Computed values

Compound & Symmetry & Theory & Result \\
\hline
Cs2FeSe2 & Ibam & r2SCAN+rVV10 & shortest Fe–Se distance 2.48 Å; shortest Cs–Se distance 3.52 Å \\
Sb$_{2}$ScZr & R$\bar{3}$m & r2SCAN+rVV10 & shortest Sc–Sb distance 2.91 Å; shortest Zr–Sb distance 2.93 Å \\